First-principles data

- near-interfacial In_i defect in an a-HfO2/a-InGaZn4O7 stack, 6.0 Å into the amorphous HfO2 from interface 1, bonded to 6 O at charge +3, bonded to 1 Hf + 3 O at charge +1: TASK (remark: one site in one model; shallow levels aren't counted) stable charge state across the a-InGaZn4O7 band gap 3 e
- near-interface Si_Al in an a-Al2O3/a-InGaZn4O7 stack, z = 5.2 Å into a-Al2O3 (z = 0 at interface 1), bonding neighbors: 4 O: HISS (remark: one site in one model; shallow levels aren't counted) stable charge state across the a-InGaZn4O7 band gap 1 e